Computed values

At the PBE+D3(BJ) level, O2SnZn (P4mm, no. 99) (remark: doubtful) shows a CBM effective mass of 0.32 m0. At the DFT-r2SCAN level, Ge2SiN4 (Cc) (-3% uniaxial strain along [010], other dimensions held) shows a CBM effective mass of 0.33 m0. According to r²SCAN+D3(BJ), CeOS (F-43m, no. 216) (remark: doubtful) has a CBM effective mass of 3.32 m0. At the DFT-r2SCAN level, SrPbTi2O6 (Imm2) (+1.5% uniaxial strain along [001]) shows a CBM effective mass of 0.82 m0. At the GLLB-SC level, PbGeCl4 (R-3m) shows a CBM effective mass of 0.58 m0. According to PW91, tetragonal BaTiO3 (P4mm) has a CBM effective mass of 0.62 m0. Experimentally, it has an electron mass of 6.5 m_e (n-type). According to DFT (LDA), GeN4SnZn2 (Pc, no. 7) (remark: doubtful: the differences between the cells may be largely numerical noise or rounding) has a CBM effective mass of 0.10 m0. At the DFT (LDA) level, Hf2ZrS6 (C2/m) (+1% biaxial strain in the (001) plane, other dimensions held) (remark: doubtful) shows a CBM effective mass of 0.59 m0. At the DFT-PBE level, hafnium orthosilicate (I41md, no. 109) shows a CBM effective mass of 0.48 m0. According to r²SCAN+D4, sodium metasilicate (Cmc21, no. 36) (ε_biax = +2% in the (010) plane) has a CBM effective mass of 0.47 m0. At the rev-vdW-DF2 level, a sheet of SSeSn (+2.25% in-plane uniaxial strain perpendicular to the shortest lattice vector, other dimensions fixed) shows a CBM effective mass of 0.36 m0. At the DFT-PBEsol level, S4TeZn5 (I-4m2, no. 119) shows a CBM effective mass of 0.15 m0.